Computed values

GaAs, uniaxial ε_[110] = +2.4%, ε_⊥ = 0; r²SCAN; energy relative to the unstrained cell: 5.522 meV/atom; uniaxial stress, positive in tension: 3.137 GPa
hexagonal diamond Si (P63/mmc), +3% biaxial strain in the (10-10) plane, other dimensions held; WC; energy relative to the unstrained cell: 24.82 meV/atom; mean in-plane stress, positive in tension: 6.090 GPa
B2 LuAu, +3% equibiaxial strain in (001); r²SCAN (remark: doubtful); energy relative to the unstrained cell: 16.45 meV/atom
ordered Si₀.₅Sn₀.₅ (#187), +1.5% equibiaxial strain in (0001); GGA-PBE; energy relative to the unstrained cell: 5.080 meV/atom; mean in-plane stress, positive in tension: 1.822 GPa
calcite CaCO₃ (#167), uniaxial [0001] strain of +1.5%; PET-OMAD-S (machine-learned potential); energy relative to the unstrained cell: 0.459 meV/atom; uniaxial stress, positive in tension: 0.844 GPa
purple plague (AuAl₂), +0.8% equibiaxial strain in (110); PET-OMat-S (machine-learned potential); energy relative to the unstrained cell: -0.049 meV/atom; mean in-plane stress, positive in tension: -0.013 GPa
Ti₂InC MAX phase, -1% equibiaxial strain in (0001); PET-OMat-S (machine-learned potential); energy relative to the unstrained cell: 3.082 meV/atom; mean in-plane stress, positive in tension: -3.342 GPa
brucite MgH₂O₂ (#164), +2.4% [11-20]/[1-100] shear strain; r²SCAN+D3(BJ); energy relative to the unstrained cell: 0.916 meV/atom; shear stress: 1.591 GPa
zinc-blende ZnS (F-43m), +2% biaxial strain in the (001) plane; MACE-MPA-0 (machine-learned potential); energy relative to the unstrained cell: 3.772 meV/atom; mean in-plane stress, positive in tension: 1.495 GPa
antifluorite Na₂Se (#225), +1% equibiaxial strain in (001); GGA-PBE; energy relative to the unstrained cell: 0.427 meV/atom; mean in-plane stress, positive in tension: 0.492 GPa
ordered In₀.₅Al₀.₅P (#115), uniaxial [100] strain of -2.4%; GGA-PBEsol; energy relative to the unstrained cell: 4.438 meV/atom; uniaxial stress, positive in tension: -2.596 GPa
cubic BP, uniaxial [111] strain of -2.4%; GGA-PBE; energy relative to the unstrained cell: 8.944 meV/atom; uniaxial stress, positive in tension: -10.13 GPa
BaHgO₂ (#166), (0001) plane strained biaxially by -1.5%, remaining dimensions unchanged; r²SCAN; energy relative to the unstrained cell: 3.879 meV/atom; mean in-plane stress, positive in tension: -1.513 GPa
δ-AuSn (#194), +0.8% equibiaxial strain in (11-20); PET-MAD-S 1.6 (machine-learned potential); energy relative to the unstrained cell: 1.064 meV/atom; mean in-plane stress, positive in tension: 0.833 GPa
NaInO₂ (#166), uniaxial [0001] strain of +0.5%; DFT-LDA; energy relative to the unstrained cell: 0.132 meV/atom; uniaxial stress, positive in tension: 0.708 GPa
BeCdSSe (P3m1), -1.2% biaxial strain in the (0001) plane; PBEsol+D3(BJ); energy relative to the unstrained cell: 2.239 meV/atom; mean in-plane stress, positive in tension: -1.404 GPa
Mg3Sb2 (P-3m1), -1.5% uniaxial strain along [11-20], other dimensions held; GGA-PBEsol; energy relative to the unstrained cell: 1.453 meV/atom; uniaxial stress, positive in tension: -1.202 GPa
TiSiC₂ (#115), -1.6% equibiaxial strain in (110); DFT-LDA; energy relative to the unstrained cell: 3.678 meV/atom; mean in-plane stress, positive in tension: -3.333 GPa
beta-cristobalite SiO2 (I-42d), +1% uniaxial strain along [001]; Vashishta (force field); energy relative to the unstrained cell: 0.211 meV/atom; uniaxial stress, positive in tension: 0.471 GPa
rock salt BaS (#225), -0.8% equibiaxial strain in (110); CHGNet 0.3.0 (machine-learned potential); energy relative to the unstrained cell: 0.647 meV/atom; mean in-plane stress, positive in tension: -0.407 GPa
rhombohedral KNbO₃, uniaxial [0001] strain of -0.5%; PET-OMAD-S (machine-learned potential); energy relative to the unstrained cell: 0.188 meV/atom; uniaxial stress, positive in tension: -0.960 GPa
KO₃Br (#160), +2.4% equibiaxial strain in (0001); PET-OMat-S (machine-learned potential) (remark: doubtful: it relaxed to a cell whose proportions differ from the given one's by over 8%); energy relative to the unstrained cell: 2.449 meV/atom; mean in-plane stress, positive in tension: 0.830 GPa
α-Sn (#227), +2.25% equibiaxial strain in (110); GFN1-xTB (tight binding); energy relative to the unstrained cell: 10.59 meV/atom; mean in-plane stress, positive in tension: 2.047 GPa
rock salt LaS (#225), -2% equibiaxial strain in (001); PET-OMAD-S (machine-learned potential); energy relative to the unstrained cell: 13.05 meV/atom; mean in-plane stress, positive in tension: -4.079 GPa